First-principles data

| formula | system | method | remark | intrinsic coercive field from the maximum slope of the switching path, forward [MV/cm] | intrinsic switching field from the maximum slope of the energy path, backward [MV/cm] |
|---|---|---|---|---|---|
| polar o-phase ZrO₂ (Pca21, No. 29) with anion-site fractions of 1.56% N and 1.56% H | free of stress, Zr₃₂O₆₂NH per cell, coherent 180° polarization switching through the tetragonal (t) phase | r2SCAN+rVV10 | this method missed its lab check; real films switch at far lower fields | 10.3 | 9.8 |
| polar o-ZrO₂ co-doped on the cation sublattice with Ga (3.12%) and V (3.12%) | stress-free, one SQS (Zr₃₀GaVO₆₄), homogeneous switching, polar layers become spacers and spacers become polar | GGA-PBEsol | the same calculation in r2SCAN+rVV10 missed its lab check; real films switch at far lower fields | 6.6 | 6.1 |
| Er-doped polar orthorhombic HfO₂ (Pca2₁) with Er on 6.25% of cation sites and charge-compensating vacancies on 1.56% of O sites | uniform switching through the tetragonal structure, (111) film, ε_biax = +2%, one quasirandom Hf₃₀Er₂O₆₃ cell | GGA-PBEsol | the same calculation in r2SCAN+rVV10 missed its lab check; the tetragonal structure is distorted; real films switch at far lower fields | 11.0 | 10.1 |
| Nd-doped polar orthorhombic ZrO₂ (Pca2₁) with Nd on 6.25% of cation sites and charge-compensating vacancies on 1.56% of O sites | biaxially strained (0%) (111) film, single Zr₃₀Nd₂O₆₃ SQS, coherent polarization reversal, O-crossing path through Pbcm (cation planes traversed) | DFT-LDA | the same calculation in r2SCAN+rVV10 missed its lab check; real films switch at far lower fields | 16.1 | 15.1 |
| wurtzite Zn0.67Mg0.33O with Sn on 4.17% of the cation sites and compensating vacancies on 4.17% of the cation sites | stress-free, one quasi-random Zn28Mg16Sn2O48 cell, uniform polarization reversal through the layered hexagonal structure | r²SCAN | the same calculation in r2SCAN+rVV10 missed its lab check; real films switch at far lower fields | 5.1 | 7.2 |
| polar o-ZrO₂ co-doped on the cation sublattice with Si (3.12%) and Ce (3.12%) | cell relaxed to zero stress, single Zr₃₀SiCeO₆₄ SQS, all units switched together through Pbcm, oxygen penetrating the cation planes | GGA-PBEsol | the same calculation in r2SCAN+rVV10 missed its lab check; real films switch at far lower fields | 15.5 | 15.8 |
| Ca-Si co-doped wurtzite GaN with 8.33% Ca and 8.33% Si on the cation sites | +2% biaxially strained (0001) film, disorder represented by a single Ga₄₀Ca₄Si₄N₄₈ SQS, concerted polarization flip through the flat-layered hexagonal structure | DFT-LDA | the same calculation in r2SCAN+rVV10 missed its lab check; real films switch at far lower fields | 35.3 | 33.7 |
| polar orthorhombic (Pca21) HfO2 with N on 3.12% of the anion sites and compensating vacancies on 1.56% of the O sites | (001) film at 0% biaxial strain, Hf32O61N2 cell, uniform polarization reversal with oxygen crossing the cation planes, through Pbcm | DFT-LDA | the same calculation in r2SCAN+rVV10 missed its lab check; real films switch at far lower fields | 21.5 | 20.7 |
| Eu-doped polar orthorhombic HfO₂ (Pca2₁) with Eu on 6.25% of cation sites and charge-compensating vacancies on 1.56% of O sites | zero external stress, single Hf₃₀Eu₂O₆₃ SQS cell, concerted ferroelectric switching via tetragonal geometry | r2SCAN+rVV10 | this method missed its lab check; the tetragonal structure is distorted; real films switch at far lower fields | 16.1 | 11.6 |
| Ba-doped polar orthorhombic Hf₀.₅Zr₀.₅O₂ (Pca2₁) with Ba on 3.12% of cation sites and charge-compensating vacancies on 1.56% of O sites | biaxially strained (-2%) (111) film, single Zr₁₆Hf₁₅BaO₆₃ SQS, coherent polarization reversal by exchange of the polar and nonpolar spacer layers | DFT-LDA | the same calculation in r2SCAN+rVV10 missed its lab check; real films switch at far lower fields | 9.9 | 3.7 |
| polar orthorhombic (Pca21) ZrO2 with N on 3.12% of the anion sites and compensating vacancies on 1.56% of the O sites | (111) film at 0% biaxial strain, Zr32O61N2 cell, uniform polarization reversal with the polar and spacer layers swapping roles | r2SCAN+rVV10 | this method missed its lab check; real films switch at far lower fields | 8.6 | 5.6 |
| Na-Sc co-doped wurtzite ZnO with 8.33% Na and 8.33% Sc on the cation sites | no applied stress, one quasirandom Zn₄₀Na₄Sc₄O₄₈ supercell, single-domain homogeneous reversal by way of the h-BN-type structure | r²SCAN | the same calculation in r2SCAN+rVV10 missed its lab check; real films switch at far lower fields | 11.2 | 9.0 |
| polar orthorhombic (Pca2_1) Hf₀.₅Zr₀.₅O₂, Sr on 3.12% of cation sites, compensating O vacancies on 1.56% of O sites, uncompensated O vacancies on 1.56% of O sites | cell relaxed to zero stress, single Zr₁₆Hf₁₅SrO₆₂ SQS, all units switched together through Pbcm, oxygen penetrating the cation planes | DFT-LDA | the same calculation in r2SCAN+rVV10 missed its lab check; real films switch at far lower fields | 16.9 | 16.8 |
| In-Y co-doped wurtzite AlN with 16.7% In and 16.7% Y on the cation sites | no applied stress, one quasirandom Al₃₂In₈Y₈N₄₈ supercell, single-domain homogeneous reversal by way of the h-BN-type structure | GGA-PBEsol | the same calculation in r2SCAN+rVV10 missed its lab check; real films switch at far lower fields | 24.3 | 24.8 |
| Ca-Si co-doped wurtzite GaN with 16.7% Ca and 16.7% Si on the cation sites | +2% biaxially strained (0001) film, disorder represented by a single Ga₃₂Ca₈Si₈N₄₈ SQS, concerted polarization flip through the flat-layered hexagonal structure | GGA-PBEsol | the same calculation in r2SCAN+rVV10 missed its lab check; real films switch at far lower fields | 33.6 | 34.9 |
| Ca-doped polar orthorhombic ZrO₂ (Pca2₁) with Ca on 6.25% of cation sites and charge-compensating vacancies on 3.12% of O sites | biaxially strained (0%) (111) film, single Zr₃₀Ca₂O₆₂ SQS, coherent polarization reversal, O-crossing path through Pbcm (cation planes traversed) | r²SCAN | the same calculation in r2SCAN+rVV10 missed its lab check; the polar phase is strongly distorted; real films switch at far lower fields | 15.2 | 19.1 |
| polar o-Hf₀.₅Zr₀.₅O₂ co-doped on the cation sublattice with Al (6.25%) and Ta (6.25%) | biaxially strained (-2%) (001) film, single Hf₁₄Zr₁₄Al₂Ta₂O₆₄ SQS, coherent polarization reversal, O-crossing path through Pbcm (cation planes traversed) | GGA-PBEsol | the same calculation in r2SCAN+rVV10 missed its lab check; real films switch at far lower fields | 14.8 | 13.4 |
| Mg-Zr co-doped wurtzite AlN with 16.7% Mg and 16.7% Zr on the cation sites | -1% biaxially strained (0001) film, disorder represented by a single Al₃₂Mg₈Zr₈N₄₈ SQS, concerted polarization flip through the flat-layered hexagonal structure | r²SCAN | the same calculation in r2SCAN+rVV10 missed its lab check; real films switch at far lower fields | 28.3 | 27.7 |
| wurtzite GaN doped with 8.33% In on the cation sites | 0% biaxially strained (0001) film, disorder represented by a single Ga₄₄In₄N₄₈ SQS, concerted polarization flip through the flat-layered hexagonal structure | r2SCAN+rVV10 | this method missed its lab check; real films switch at far lower fields | 45.6 | 45.5 |
| substoichiometric polar Pca2_1 Hf₀.₅Zr₀.₅O₂ with uncompensated oxygen vacancies occupying 3.12% of the O sublattice | biaxially strained (-2%) (001) film, single Hf₁₆Zr₁₆O₆₂ SQS, coherent polarization reversal, O-crossing path through Pbcm (cation planes traversed) | r²SCAN | the same calculation in r2SCAN+rVV10 missed its lab check; real films switch at far lower fields | 18.6 | 18.4 |
| wurtzite AlN with Ca on 16.7% of the cation sites and Zr on 16.7% of the cation sites | (0001) film at +1% biaxial strain, one quasi-random Al32Ca8Zr8N48 cell, uniform polarization reversal through the layered hexagonal structure | DFT-LDA | the same calculation in r2SCAN+rVV10 missed its lab check; real films switch at far lower fields | 21.0 | 21.0 |
| Pca2₁ Hf₀.₅Zr₀.₅O₂ with 3.12% Y on cation sites and 1.56% F on anion sites | stress-free, one SQS (Zr₁₆Hf₁₅YO₆₃F), homogeneous switching, polar layers become spacers and spacers become polar | GGA-PBEsol | the same calculation in r2SCAN+rVV10 missed its lab check; another path to the same state is lower; real films switch at far lower fields | 16.3 | 14.2 |
| wurtzite GaN with Zn on 16.7% of the cation sites and Hf on 16.7% of the cation sites | (0001) film at +2% biaxial strain, one quasi-random Ga32Zn8Hf8N48 cell, uniform polarization reversal through the layered hexagonal structure | GGA-PBEsol | the same calculation in r2SCAN+rVV10 missed its lab check; real films switch at far lower fields | 23.1 | 23.0 |
| Mg-Hf co-doped wurtzite AlN with 8.33% Mg and 8.33% Hf on the cation sites | -3% biaxially strained (0001) film, disorder represented by a single Al₄₀Mg₄Hf₄N₄₈ SQS, concerted polarization flip through the flat-layered hexagonal structure | r2SCAN+rVV10 | this method missed its lab check; real films switch at far lower fields | 44.5 | 43.6 |